First-principles data

LiMgMnIn12Ga2As16 (Fmm2) / r2SCAN+rVV10 / average volume per atom 26.3 Å³ per atom